Computed values

LiLaAg₂P₂, (101̄0)-oriented slab, thickness t ≈ 15 Å (ordered-cell indices), Cu substitution at the outermost Ag sites by AM05 => conduction band minimum below the vacuum level 3.00 eV
Pt₄CoNiCu₈ in P2/m by r²SCAN => calculated band gap 0.00 eV
MnS₂O₆F₂ in P3̄, nanosheet, 3-layer by r²SCAN+D3(BJ) (remark: doubtful) => harmonic average of the effective mass of holes over crystal directions 4.891 m₀
V₇Ge(1 0 0) surface in I4/mmm, 10.5-Å-thick slab by vdW-DF2 => density of states within about 0.2 eV of the Fermi energy 1.385 states/eV per atom